Calculated properties

Be_Ga–V_As in CuAu-I ordered In0.5Ga0.5As [P-4m2] (In and Ga in alternate (001) planes (the real alloy is mostly random), charge 0, atom: In with 3 As at 2.68 to 2.75 Å and 1 In at 3.02 Å, 2.1 Å from the defect) was studied in HSE06 ΔSCF on r²SCAN geometries (remark: such values missed their lab check, which had only other elements; one k-point can split like atoms by about 0.3 eV), where its In 3d binding energy shift with respect to the pristine bulk equals -0.03 eV.
Within LAK ΔSCF on r²SCAN geometries, an In atom (with a share of the trapped electrons; neighbours O at 2.03, 2.18 and 2.26 Å; nearest metal In at 2.77 Å; 2.91 Å from the defect) at interstitial H (charge -1; as a hydroxyl; nearest metals In at 2.7 Å, In at 2.8 Å, In at 2.9 Å, In at 3.2 Å and In at 3.7 Å) in In2O3 in the amorphous phase (remark: not checked against measurements; a learned potential made the glass; metals trap two of the electrons, and in HSE06 such forms are almost never as stable as charge +1; without the cell's charged background, about 0.2 eV higher per unit of positive charge) is found to have a ΔE_B(In 3d) with respect to the pristine-film In average of 0.16 eV.
An In atom (with a share of the trapped electrons; neighbours O at 2.08, 2.12 and 2.31 Å; nearest metal Zn at 2.61 Å; 1.79 Å from the defect) at an O vacancy holding one H (charge -1; as H on metal; the missing O was bonded to 2 In and 2 Zn; nearest metals Zn at 1.7 Å, In at 1.8 Å, Zn at 2.0 Å, In at 2.4 Å and In at 3.5 Å) in amorphous indium gallium zinc oxide with an atomic ratio of In:Ga:Zn = 2:1:3 was studied in LAK ΔSCF on r²SCAN geometries (remark: not checked against measurements; a learned potential made the glass; it may ionize in a larger cell; metals trap two of the electrons, and in HSE06 such forms are almost never as stable as charge +1; without the cell's charged background, about 0.2 eV higher per unit of positive charge), where its ΔE_B(In 3d) with respect to the pristine-film In average equals -0.70 eV.
Within HSE06 ΔSCF on r²SCAN geometries, an In atom (neighbours O at 2.08, 2.10, 2.12, 2.18 and 2.23 Å; nearest metal Ga at 2.98 Å; 2.53 Å from the defect) at an O vacancy (charge +2; the missing O was bonded to 1 In, 1 Ga and 2 Zn; nearest metals Zn at 1.9 Å, Ga at 2.0 Å, Zn at 2.4 Å, In at 2.5 Å and Ga at 3.2 Å) in amorphous InGaZnO4 (remark: not checked against measurements; a learned potential made the glass; without the cell's charged background, about 0.2 eV higher per unit of positive charge) is found to have a ΔE_B(In 3d) with respect to the pristine-film In average of 0.14 eV.
Within HSE06 ΔSCF on r²SCAN geometries, a metal with a share of the trapped electrons at an O vacancy (charge 0) in amorphous indium gallium zinc oxide with an atomic ratio of In:Ga:Zn = 5:1:3 (remark: not checked against measurements; a learned potential made the glass; some sites may ionize in a larger cell; some sites aren't minima in HSE06) is found to have an average In 3d binding energy shift of the 9 In atoms coordinated by 5 O, with respect to the In average in the defect-free film of -0.42 eV, a mean Zn 2p core-level binding-energy shift over 8 Zn sites (relative to the Zn mean in the defect-free film) of 0.04 eV, a Zn 2p CLS (min. of 8 Zn sites, site BE minus average Zn BE in the defect-free film) of -0.25 eV, a XPS binding-energy shift of Zn 2p from the zinc average in the defect-free film (highest value among 8 sites where the probed atom is Zn) of 0.48 eV and a 1σ spread of the Zn 2p core-level binding-energy shift over 8 sites where that atom is Zn of 0.23 eV.
An In atom (neighbours O at 2.07, 2.11, 2.22 and 2.32 Å; H at 1.97 Å; nearest metal In at 3.33 Å; 1.97 Å from the defect) at an O vacancy holding one H (charge -1; as H on metal; the missing O was bonded to 4 In; nearest metals In at 2.0 Å, In at 2.3 Å, In at 2.3 Å, In at 2.3 Å and In at 3.6 Å) in a-In-Ga-O (cation ratio In:Ga = 3:1) was studied in LAK ΔSCF on r²SCAN geometries (remark: not checked against measurements; a learned potential made the glass; it may ionize in a larger cell; metals trap two of the electrons, and in HSE06 such forms are almost never as stable as charge +1; without the cell's charged background, about 0.2 eV higher per unit of positive charge), where its ΔE_B(In 3d) with respect to the pristine-film In average equals 0.53 eV.
Within LAK ΔSCF on r²SCAN geometries, an In atom (with a share of the trapped electrons; neighbours O at 2.10, 2.10 and 2.14 Å; nearest metal In at 2.84 Å; 1.42 Å from the defect) at an O vacancy (charge 0; the missing O was bonded to 4 In; nearest metals In at 1.4 Å, In at 2.0 Å, In at 2.4 Å, In at 2.8 Å and Zn at 3.7 Å) in a-In-Zn-O (cation ratio In:Zn = 2:1) (remark: not checked against measurements; a learned potential made the glass) is found to have a ΔE_B(In 3d) with respect to the pristine-film In average of 0.11 eV.
An In atom (with a share of the trapped electrons; neighbours O at 2.12, 2.23, 2.36 and 2.37 Å; nearest metal Zn at 2.66 Å; 3.88 Å from the defect) at an O vacancy with one H 6.0 Å away (charge -1; as H on metal; the missing O was bonded to 1 In and 2 Ga; the metals nearest to the vacant site are In at 2.0 Å, Zn at 2.3 Å, Ga at 2.5 Å, Ga at 3.0 Å and In at 3.1 Å) in amorphous In-Ga-Zn oxide (In:Ga:Zn = 2:3:1) was studied in LAK ΔSCF on r²SCAN geometries (remark: not checked against measurements; a learned potential made the glass; it may ionize in a larger cell; metals trap two of the electrons, and in HSE06 such forms are almost never as stable as charge +1; without the cell's charged background, about 0.2 eV higher per unit of positive charge), where its ΔE_B(In 3d) with respect to the pristine-film In average equals -0.35 eV.
Within HSE06 ΔSCF on r²SCAN geometries, an In atom (with a share of the trapped electrons; neighbours O at 2.15, 2.19, 2.25, 2.29 and 2.37 Å; nearest metal Zn at 2.88 Å; 2.88 Å from the defect) at interstitial H (charge -1; as a hydroxyl; nearest metals Zn at 2.5 Å, In at 2.7 Å, In at 2.9 Å, In at 2.9 Å and In at 3.1 Å) in a-In-Zn-O (cation ratio In:Zn = 5:1) (remark: not checked against measurements; a learned potential made the glass; it may ionize in a larger cell; metals trap two of the electrons, and in HSE06 such forms are almost never as stable as charge +1; includes a lasting rearrangement of the glass; without the cell's charged background, about 0.2 eV higher per unit of positive charge) is found to have a ΔE_B(In 3d) with respect to the pristine-film In average of -0.78 eV.
An In atom (with a share of the trapped electrons; neighbours O at 2.06, 2.21, 2.22, 2.24 and 2.29 Å; nearest metal In at 3.03 Å; 2.75 Å from the defect) at interstitial H (charge -1; as a hydroxyl; nearest metals Zn at 2.5 Å, In at 2.6 Å, In at 2.8 Å, In at 2.9 Å and In at 3.3 Å) in amorphous indium gallium zinc oxide with an atomic ratio of In:Ga:Zn = 10:1:1 was studied in HSE06 ΔSCF on r²SCAN geometries (remark: not checked against measurements; a learned potential made the glass; it may ionize in a larger cell; metals trap two of the electrons, and in HSE06 such forms are almost never as stable as charge +1; without the cell's charged background, about 0.2 eV higher per unit of positive charge), where its ΔE_B(In 3d) with respect to the pristine-film In average equals -0.44 eV.
An In atom (neighbours O at 2.07, 2.17, 2.27, 2.32 and 2.46 Å; H at 1.75 Å; nearest metal Ga at 2.98 Å; 1.75 Å from the defect) at interstitial H (charge -1; as H on metal; nearest metals In at 1.7 Å, Ga at 2.6 Å, In at 2.7 Å, Ga at 2.8 Å and Zn at 2.8 Å) in amorphous In-Ga-Zn oxide (In:Ga:Zn = 1:4:1) was studied in HSE06 ΔSCF on r²SCAN geometries (remark: not checked against measurements; a learned potential made the glass; usually not the lowest form at this charge; without the cell's charged background, about 0.2 eV higher per unit of positive charge), where its ΔE_B(In 3d) with respect to the pristine-film In average equals -0.49 eV.
Within LAK ΔSCF on r²SCAN geometries, an In atom (neighbours O at 2.10, 2.10, 2.12, 2.24 and 2.26 Å; nearest metal Ga at 3.18 Å; 2.59 Å from the defect) at interstitial H (charge +1; as a hydroxyl; nearest metals In at 2.6 Å, In at 2.6 Å, In at 2.8 Å, Ga at 2.8 Å and Ga at 3.0 Å) in amorphous In-Ga oxide (In:Ga = 2:1) (remark: not checked against measurements; a learned potential made the glass; without the cell's charged background, about 0.2 eV higher per unit of positive charge) is found to have a ΔE_B(In 3d) with respect to the pristine-film In average of 0.48 eV.
Within r²SCAN ΔSCF, an In atom (neighbours O at 2.02, 2.07, 2.17, 2.18 and 2.24 Å; nearest metal Ga at 3.08 Å; 3.07 Å from the defect) at an O vacancy (charge +2; the missing O was bonded to 1 In and 2 Ga; nearest metals Ga at 2.4 Å, In at 2.5 Å, Ga at 2.5 Å, In at 3.1 Å and Ga at 3.6 Å) in a-In-Ga-O (cation ratio In:Ga = 1:2) (remark: not checked against measurements; a learned potential made the glass; includes a lasting rearrangement of the glass; without the cell's charged background, about 0.2 eV higher per unit of positive charge) is found to have a ΔE_B(In 3d) with respect to the pristine-film In average of 0.03 eV.